Formula	System	Method	Remark	Result
free-standing HfO2 slab (parent phase: tetragonal P42/nmc, orientation: (101), cation layers: 5)	planes indexed using lattice constants 3.6, 3.6, 5.2 Å, surface oxygen replaced by NH, 2 on each face of the 45 Å² cell	r²SCAN+rVV10	not checked against measurements; it may have no barrier to the lower form; sensitive to the arrangement of H; only metastable	vacuum-level difference ΔE_vac between the two sides (absolute value) 0.00 eV; ionization energy shift with respect to the bare film (referenced to the bulk band edge, average of both faces) -0.98 eV
vacuum-separated Hf0.5Zr0.5O2 (010) slab containing 6 cation layers and constructed from the monoclinic structure (space group P21/c)	alternating Hf and Zr planes, 3 H2O adsorbed per 27 Å² cell on each surface	r²SCAN on r²SCAN+rVV10 geometries	not checked against measurements; some molecules are loosely bound and turn easily; sensitive to the arrangement of H	vacuum-level difference ΔE_vac between the two sides (absolute value) 0.07 eV
a free-standing (110) film of 8 cation layers cut from polar orthorhombic (Pca21) ZrO2	polar axis c, with 1 × (O replaced by NH) on each face per 37 Å² cell	LDA on r²SCAN+rVV10 geometries	not checked against measurements; sensitive to the arrangement of H	vacuum-level difference ΔE_vac between the two sides (absolute value) 0.01 eV